| compound | space group | functional | V/N [Å3/atom] |
|---|---|---|---|
| MgPd4Ga3 | R3 | r2SCAN | 15 |
| SrAg$_{10}$Al$_2$ | Fmmm, #69 | r2SCAN | 19 |
| Rb$_2$FeSe$_3$ | Cmcm, #63 | r²SCAN+rVV10 | 30 |
| C$_{12}$H$_{18}$N$_4$NiO$_3$ | P-1, #2 | r²SCAN+rVV10 | 8 |